Crystal, Case, Functional, Height of C above the clean surface's top atoms [Å], Distance from C to the nearest Ru [Å], Bader charge of C [e]
transition state for C diffusion into Ru(10-11), "1.5 C atoms/nm², between its most stable site on the surface and that up to 2.15 Å deep", rev-vdW-DF2, -0.14, 1.86, -0.68